Computed values

| crystal | case | theory | remark | result |
|---|---|---|---|---|
| isolated slab with 7 metal-atom layers built from bulk ferroelectric Pca21 HfO2 in the (001) orientation | polar axis ∥ c, adsorbate-free, P+ and P− faces refer to the as-cut slab | r²SCAN+rVV10 | not checked against measurements; the film left that phase as it relaxed, and what it became depends on the search | effective coordination number (ECN) in cation layer 1, counting from the positively polarised face 4.9; effective coordination number (ECN) in cation layer 2, counting from the positively polarised face 6.3; effective coordination number (ECN) in cation layer 3, counting from the positively polarised face 6.6; effective coordination number (ECN) in cation layer 4, counting from the positively polarised face 6.6; effective coordination number (ECN) in cation layer 5, counting from the positively polarised face 6.4; effective coordination number (ECN) in cation layer 6, counting from the positively polarised face 5.9 |
| slab model of the tetragonal Hf0.5Zr0.5O2 (101) surface (P42/nmc, free-standing, 5 cation layers) | cations ordered in alternating Hf and Zr planes, 1 H2O added to each face of the 45 Å² surface cell, Miller indices for a 3.6 × 3.6 × 5.2 Å cell | r²SCAN+rVV10 | not checked against measurements; sensitive to the arrangement of H | effective coordination number (ECN) in cation layer 1, counting from the face with higher E_vac 5.9; effective coordination number (ECN) in cation layer 2, counting from the face with higher E_vac 6.7; effective coordination number (ECN) in cation layer 3, counting from the face with higher E_vac 6.8; effective coordination number (ECN) in cation layer 4, counting from the face with higher E_vac 6.7; effective coordination number (ECN) in cation layer 5, counting from the face with higher E_vac 5.9 |
| free-standing (011) slab of monoclinic (P21/c) ZrO2 with 8 cation layers | H2O uptake: 2 per 38 Å² per face | r²SCAN+rVV10 | not checked against measurements | mean effective coordination number CN_eff for cation plane 1 from the top surface and its counterpart from the bottom surface 6.0; mean effective coordination number CN_eff for cation plane 2 from the top surface and its counterpart from the bottom surface 6.7; mean effective coordination number CN_eff for cation plane 3 from the top surface and its counterpart from the bottom surface 6.7; mean effective coordination number CN_eff for cation plane 4 from the top surface and its counterpart from the bottom surface 6.7 |